Computed values

Task: estimate the r2SCAN+rVV10 result for rhombohedral K3Li2Be6F17 in R3 (orbitals: Be F K Li).
Answer: monolayer VBM Li(s) fraction 0.0 %, Be s contribution to the monolayer conduction band minimum 5 %, relative Be-p weight at the conduction band edge of the isolated layer 3 %, F s contribution to the monolayer conduction band minimum 17 %, relative F-p weight at the conduction band edge of the isolated layer 2 % and K s contribution to the monolayer conduction band minimum 58 %